DFT results

Al1 K1 O6 Zr2 (Pmmm); HSE06@PBE; calculated E$_{g}$: 3.8 eV
Co4 Ni1 Pt2 Rh1 (P4/mmm); MACE-MPA-0 (machine-learned potential); bulk modulus B: 221 GPa